Calculated properties

According to PBEsol on HSE06 geometries, Ag replacing In (Ag_In) in bixbyite diindium trioxide (space group #206) (charge -1, spin 1/2, on the In site with 6 O at a mean 2.19 Å, about C2 symmetry, nucleus: In with 6 O at 2.09 to 2.22 Å, 3.43 Å from the atom with the most spin, mean of 2 alike) (remark: the isotropic part lacks core polarization) has an isotropic ¹¹⁵In hyperfine coupling a of -18.6 MHz and an axial ¹¹⁵In hyperfine coupling b (A∥ = a + 2b) of 0.38 MHz.
At the PBEsol on HSE06 geometries level, an In-on-P antisite defect (In_P) in cubic indium monophosphide (space group #216) (charge -1, spin 1/2, about Cs symmetry, nucleus: In with 3 P at 2.58 Å and 1 In at 2.63 Å, 2.63 Å from the atom with the most spin) (remark: the isotropic part lacks core polarization) shows an isotropic ¹¹⁵In hyperfine coupling a of -92.8 MHz and an axial ¹¹⁵In hyperfine coupling b (A∥ = a + 2b) of 0.69 MHz.
At the PBEsol on HSE06 geometries level, W on In's site in InGaZnO4 (space group P2/m) (Ga and Zn ordered in rows, charge +1, spin 1, on the In site with 6 O at a mean 2.19 Å, about C2h symmetry, nucleus: In with 6 O at 2.14 to 2.24 Å, 3.33 Å from the atom with the most spin, mean of 4 alike) (remark: sensitive to the k-mesh; the isotropic part lacks core polarization) shows an isotropic ¹¹⁵In hyperfine coupling a of 405 MHz and an axial ¹¹⁵In hyperfine coupling b (A∥ = a + 2b) of 2.85 MHz.